Computed values

## amorphous InGaZnO4, In atom (bonded to 6 O; 2.60 Å from the defect) at an O vacancy holding two H (charge +2; as one H on metal and a hydroxyl; the missing O was bonded to 2 Ga and 1 Zn; nearest metals Ga at 1.8 Å, Ga at 1.9 Å, Zn at 2.5 Å, Zn at 3.9 Å and Ga at 3.9 Å)
r2SCAN results
remark: such values missed their lab check, which had only other elements; a learned potential made the glass
¹¹⁵In nuclear quadrupole coupling constant (C_Q): -178 MHz
quadrupolar asymmetry parameter ηQ: 0.48